Calculated properties

Task: estimate the DFT (LDA) result for a neutral Rb-site vacancy (V_Rb) (5-fold site) in H1 O2 Rb1 S1 (C2/m, monoclinic) (40-atom host supercell).
Answer: net spin magnetization integrated over the cell 0.958 μ_B and max. atomic spin moment m_s 0.354 μ_B

Task: estimate the DFT-PBEsol result for Te substituting for Br in FrMnBr3 (P63/mmc) (1 in 18) (remark: not the ground state).
Answer: net spin magnetization integrated over the cell 29 μ_B and max. atomic spin moment m_s 4.448 μ_B

Q: What does WC give for a neutral Ba-site vacancy (V_Ba) in Ba1 O3 Ti1 (Pm, monoclinic) (30-atom host supercell) (remark: doubtful: the moment doesn't fit the electron count, so bands are partly filled on this k-mesh)?
A: The net spin magnetization integrated over the cell is 1.618 μ_B and the max. atomic spin moment m_s is 0.181 μ_B.

Q: What does EV93 give for a substitutional Pb impurity at the In site (Pb_In) in In2 O7 V2 (C2/m, monoclinic) (x_Pb = 12.5%)?
A: The net spin magnetization integrated over the cell is 6.999 μ_B and the max. atomic spin moment m_s is 1.030 μ_B.

Q: What does r2SCAN+D3(BJ) give for a substitutional Si impurity at the P site (Si_P) in hexagonal LaPO4 (substituted fraction x = 1/6)?
A: The net spin magnetization integrated over the cell is 1 μ_B and the max. atomic spin moment m_s is 0.182 μ_B.

Task: estimate the DFT-r2SCAN result for a neutral P-site vacancy (V_P) in B4 Ga1 P4 Sb1 (I-4, tetragonal) (30-atom host supercell).
Answer: net spin magnetization integrated over the cell 0.926 μ_B and max. atomic spin moment m_s 0.290 μ_B

Q: What does LAK give for Nb substituting for In in InN (F-43m) (1 in 16) (remark: doubtful)?
A: The net spin magnetization integrated over the cell is 0.002 μ_B.

Q: What does DFT (LDA) give for a substitutional Cu impurity at the Pb site (Cu_Pb) in Ga3 Ge2 O14 Pb3 Sb1 (P321, trigonal) (substituted fraction x = 1/6)?
A: The net spin magnetization integrated over the cell is 1 μ_B and the max. atomic spin moment m_s is 0.585 μ_B.

Task: estimate the PBEsol+SOC result for a neutral Mg-site vacancy (V_Mg) in Mg1 O2 Zn1 (I-42d, tetragonal) (32-atom supercell at +0.75% (001) epitaxial strain).
Answer: net spin magnetization integrated over the cell 1.999 μ_B, max. atomic spin moment m_s 0.340 μ_B and maximum absolute m_orb over all atomic sites 0.003 μ_B

Q: What does HSE06+D3(BJ) give for Pb substituting for In (site 1 of 4) in In4Ga4Se7Te (Pm) (1 in 8) (remark: doubtful)?
A: The net spin magnetization integrated over the cell is 0.500 μ_B and the max. atomic spin moment m_s is 0.077 μ_B.

Q: What does DFT-r2SCAN give for Sb substituting for Te (site 1 of 2) in Cd4HgS3Te2 (Cm) (1 in 6) (remark: doubtful)?
A: The net spin magnetization integrated over the cell is 0.000 μ_B and the max. atomic spin moment m_s is 0.000 μ_B.

Q: What does SCAN give for a substitutional Mn impurity at the Si site (Mn_Si) in CdI2-type SiS2 (substituted fraction x = 1/9)?
A: The net spin magnetization integrated over the cell is 3 μ_B and the max. atomic spin moment m_s is 3.058 μ_B.

Task: estimate the DFT-r2SCAN result for a substitutional Pt impurity at the Al site (Pt_Al) in ZnAl2O4 spinel (Fd-3m, cubic) (substituted fraction x = 1/8).
Answer: net spin magnetization integrated over the cell 1 μ_B and max. atomic spin moment m_s 0.545 μ_B

Q: What does DFT-r2SCAN give for a neutral Sr interstitial (Sr_i) in H5 Ni1 Sr2 (I4mm, tetragonal) (32-atom host supercell) (remark: doubtful)?
A: The net spin magnetization integrated over the cell is 2.493 μ_B.

Task: estimate the DFT-PBEsol result for a neutral Lu vacancy (site 1 of 2) in YLu2ScO6 (R3) (30-atom cell).
Answer: net spin magnetization integrated over the cell 3 μ_B and max. atomic spin moment m_s 0.620 μ_B

Q: What does DFT-r2SCAN give for a substitutional C impurity at the S site (C_S) (2-fold site) in stibnite Sb2S3 (substituted fraction x = 1/24) (remark: doubtful: the moment doesn't fit the electron count, so bands are partly filled on this k-mesh)?
A: The net spin magnetization integrated over the cell is 1.556 μ_B and the max. atomic spin moment m_s is 0.571 μ_B.